Task: estimate the PET-OMAD-S (machine-learned potential) result for Li2SnSTe2 (P3m1).
Answer: shear modulus (Hill average) 13.37 GPa, Young's modulus (Hill average) 35.86 GPa, elastic constant C11 56.02 GPa, elastic constant C12 36.55 GPa, elastic constant C13 24.51 GPa and elastic constant C33 55.88 GPa

Task: estimate the HISS result for τ-manganese aluminum (#123) (-1% uniaxial strain along [100]) (remark: doubtful).
Answer: volume 16.3 Å³/atom

Task: estimate the LDA result for AlMg2AuTe4 (#121) (at 1.5 GPa).
Answer: calculated band gap 1.18 eV

Q: What does PBEsol give for TlK2AsF6 (#146)?
A: The hole mass (harmonic mean over directions) is 1.192 m_e.

Q: What does DD-PBE0 give for LiCuHfBr6 (R3)?
A: The calculated band gap is 4.02 eV.

Q: What does r2SCAN+rVV10 give for selenium monosulfide (SeS) (#1) (+3% biaxial strain in the (010) plane) (remark: doubtful: it relaxed to a cell whose proportions differ from the given one's by over 8%)?
A: The volume is 25.9 Å³/atom.

Task: estimate the BEEF-vdW result for ZnKNaS2 (#156).
Answer: electron effective mass 0.14 m_e

Task: estimate the r2SCAN result for CaSnO3 (Imma).
Answer: energy relative to the R-3 structure 15.52 meV/atom

Q: What does HSEsol give for BaCd2S3 (Immm) (on the lattice of BaSr2S3)?
A: The calculated band gap is 1.22 eV.

Q: What does HISS+SOC give for Sn2Cu (#58) (on the lattice of AuSn2)?
A: The calculated band gap is 0.00 eV.

Task: estimate the PBEsol result for NiLaSb (#194).
Answer: volume 22.9 Å³/atom

Task: estimate the LDA result for ZnPbS2 (#31).
Answer: lowest optical phonon at the zone centre (negative if imaginary) 18.64 cm⁻¹

Task: estimate the MACE-MPA-0 (machine-learned potential) result for ordered In0.5Ga0.5S (#11) (+0.8% biaxial strain in the (010) plane).
Answer: energy relative to the unstrained cell 0.288 meV/atom and mean in-plane stress, positive in tension 0.186 GPa

Task: estimate the HSEsol result for In2BaH2 (#164).
Answer: lowest optical phonon at the zone centre (negative if imaginary) 84.88 cm⁻¹

Task: estimate the MACE-MPA-0 (machine-learned potential) result for AlZnNi3Ca (#10).
Answer: formation energy -0.36 eV/atom

Task: estimate the LAK result for HfZr2O (Cmmm).
Answer: volume 18.2 Å³/atom